Computed values

crystal  symmetry  functional  result
NaLi2AlF6  R3  DFT (r2SCAN)  average Bader volume of Na 7.6 Å3; average Bader volume of Li 3.0 Å3; average Bader volume of Al 3.0 Å3; average Bader volume of F 14.3 Å3
Ca4IrZn  C2/c, monoclinic  DFT (r2SCAN)  single-crystal elastic constant C46 1.7 GPa